Calculated properties

According to r2SCAN + spin-orbit coupling, C8H10N4Se2 (C2/c) has a valence spin splitting of 0.00 meV, a valence spin splitting coefficient α of 0.00 eV Å, a conduction spin splitting of 0.00 meV and a conduction spin splitting coefficient α of 0.00 eV Å.
According to r2SCAN + spin-orbit coupling, C15H13Cl2N5Zn (C2/c) has a valence spin splitting of 0.00 meV, a valence spin splitting coefficient α of 0.00 eV Å, a conduction spin splitting of 0.00 meV and a conduction spin splitting coefficient α of 0.00 eV Å.
At the r2SCAN + spin-orbit coupling level, CsHgHF6 (Cm, no. 8) shows a valence spin splitting of 0.00 meV, a valence spin splitting coefficient α of 0.12 eV Å and a conduction spin splitting of 0.00 meV.
At the r2SCAN + spin-orbit coupling level, Cs3Ca2At2Br5 (I4/mmm, no. 139) shows a valence spin splitting of 0.00 meV, a valence spin splitting coefficient α of 0.00 eV Å, a conduction spin splitting of 0.00 meV and a conduction spin splitting coefficient α of 0.00 eV Å.
According to r2SCAN + spin-orbit coupling, BaCa2PbCl8 (P2/m, no. 10) has a valence spin splitting of 0.00 meV, a valence spin splitting coefficient α of 0.00 eV Å, a conduction spin splitting of 0.00 meV and a conduction spin splitting coefficient α of 0.00 eV Å.
At the r2SCAN + spin-orbit coupling level, Sr2(OH)2ICl (P3m1) shows a valence spin splitting of 0.00 meV and a conduction spin splitting of 0.00 meV.
According to r2SCAN + spin-orbit coupling, Bi2MgTe4 (R-3m, no. 166) has a valence spin splitting of 0.00 meV, a valence spin splitting coefficient α of 0.00 eV Å, a conduction spin splitting of 0.00 meV and a conduction spin splitting coefficient α of 0.00 eV Å.
At the r2SCAN + spin-orbit coupling level, Sr3Pb3SnS8 (R-3m, no. 166) shows a valence spin splitting of 0.00 meV, a valence spin splitting coefficient α of 0.00 eV Å, a conduction spin splitting of 0.00 meV and a conduction spin splitting coefficient α of 0.00 eV Å.
At the r2SCAN + spin-orbit coupling level, C14H10Cl2O2 (P-1, no. 2) shows a valence spin splitting of 0.00 meV, a valence spin splitting coefficient α of 0.00 eV Å, a conduction spin splitting of 0.00 meV and a conduction spin splitting coefficient α of 0.00 eV Å.
At the r2SCAN + spin-orbit coupling level, C4H14MoN2S4 (P-1, no. 2) shows a valence spin splitting of 0.00 meV, a valence spin splitting coefficient α of 0.00 eV Å, a conduction spin splitting of 0.00 meV and a conduction spin splitting coefficient α of 0.00 eV Å.
At the r2SCAN + spin-orbit coupling level, Cs3BaPb2F9 (P-3m1, no. 164) shows a valence spin splitting of 0.00 meV, a valence spin splitting coefficient α of 0.00 eV Å, a conduction spin splitting of 0.00 meV and a conduction spin splitting coefficient α of 0.00 eV Å.
At the r2SCAN + spin-orbit coupling level, Cu3TeS3F (R3m, no. 160) shows a valence spin splitting of 0.00 meV, a valence spin splitting coefficient α of 0.11 eV Å, a conduction spin splitting of 4 meV and a conduction spin splitting coefficient α of 0.34 eV Å.
At the r2SCAN + spin-orbit coupling level, NaSrInBr4 (Imma) shows a valence spin splitting of 0.00 meV, a valence spin splitting coefficient α of 0.00 eV Å, a conduction spin splitting of 0.00 meV and a conduction spin splitting coefficient α of 0.00 eV Å.
According to r2SCAN + spin-orbit coupling, Cs6Br5Cl (C2/m) has a valence spin splitting of 0.00 meV, a valence spin splitting coefficient α of 0.00 eV Å, a conduction spin splitting of 0.00 meV and a conduction spin splitting coefficient α of 0.00 eV Å.
According to r2SCAN + spin-orbit coupling, MoSBr (F-43m, no. 216) has a valence spin splitting of 110 meV and a conduction spin splitting of 0.00 meV.
At the r2SCAN + spin-orbit coupling level, Cs3Ga2F9 (P6_3/mmc, no. 194) shows a valence spin splitting of 0.00 meV, a valence spin splitting coefficient α of 0.00 eV Å, a conduction spin splitting of 0.00 meV and a conduction spin splitting coefficient α of 0.00 eV Å.
According to r2SCAN + spin-orbit coupling, C12H12O2S (P1, no. 1) has a valence spin splitting of 1 meV and a conduction spin splitting of 0.00 meV.
At the r2SCAN + spin-orbit coupling level, C9H13N5O5 (P21) shows a valence spin splitting of 0.00 meV and a conduction spin splitting of 0.00 meV.
At the r2SCAN + spin-orbit coupling level, alpha-eucryptite (LiAlSiO4) shows a valence spin splitting of 0.00 meV and a conduction spin splitting of 0.00 meV.
At the r2SCAN + spin-orbit coupling level, CdHF (Fmmm, no. 69) shows a valence spin splitting of 0.00 meV, a valence spin splitting coefficient α of 0.00 eV Å, a conduction spin splitting of 0.00 meV and a conduction spin splitting coefficient α of 0.00 eV Å.
At the r2SCAN + spin-orbit coupling level, Lu11Y5O24 (P1, no. 1) shows a valence spin splitting of 8 meV, a valence spin splitting coefficient α of 0.08 eV Å and a conduction spin splitting of 0.00 meV.
According to r2SCAN + spin-orbit coupling, Ag5SbS4Br2 (Amm2, no. 38) has a valence spin splitting of 9 meV, a conduction spin splitting of 0.00 meV and a conduction spin splitting coefficient α of 0.16 eV Å.
According to r2SCAN + spin-orbit coupling, Cs4InBr5 (I4, no. 79) has a valence spin splitting of 0.00 meV and a conduction spin splitting of 5 meV.
At the r2SCAN + spin-orbit coupling level, In3ICl2 (I4/mmm) shows a valence spin splitting of 0.00 meV, a valence spin splitting coefficient α of 0.00 eV Å, a conduction spin splitting of 0.00 meV and a conduction spin splitting coefficient α of 0.00 eV Å.
According to r2SCAN + spin-orbit coupling, SrAlTaO5 (C2/c, no. 15) has a valence spin splitting of 0.00 meV, a valence spin splitting coefficient α of 0.00 eV Å, a conduction spin splitting of 0.00 meV and a conduction spin splitting coefficient α of 0.00 eV Å.
According to r2SCAN + spin-orbit coupling, PaNbO5 (P222_1, no. 17) has a valence spin splitting of 0.00 meV, a valence spin splitting coefficient α of 0.09 eV Å and a conduction spin splitting of 13 meV.
At the r2SCAN + spin-orbit coupling level, Ca8In2SiN4 (Ibam, no. 72) shows a valence spin splitting of 0.00 meV, a valence spin splitting coefficient α of 0.00 eV Å, a conduction spin splitting of 0.00 meV and a conduction spin splitting coefficient α of 0.00 eV Å.
At the r2SCAN + spin-orbit coupling level, Zn2Ta2O7 (C2/m, no. 12) shows a valence spin splitting of 0.00 meV, a valence spin splitting coefficient α of 0.00 eV Å, a conduction spin splitting of 0.00 meV and a conduction spin splitting coefficient α of 0.00 eV Å.
According to r2SCAN + spin-orbit coupling, C24H16O4 (C2, no. 5) has a valence spin splitting of 0.00 meV and a conduction spin splitting of 0.00 meV.
According to r2SCAN + spin-orbit coupling, Sr3Po2Se (P-3m1, no. 164) has a valence spin splitting of 0.00 meV, a valence spin splitting coefficient α of 0.00 eV Å, a conduction spin splitting of 0.00 meV and a conduction spin splitting coefficient α of 0.00 eV Å.
At the r2SCAN + spin-orbit coupling level, ordered Hf0.5Zr0.5O2 (P2_1, no. 4) shows a valence spin splitting of 0.00 meV and a conduction spin splitting of 56 meV.
At the r2SCAN + spin-orbit coupling level, C17H13ClFNO3 (P-1) shows a valence spin splitting of 0.00 meV, a valence spin splitting coefficient α of 0.00 eV Å, a conduction spin splitting of 0.00 meV and a conduction spin splitting coefficient α of 0.00 eV Å.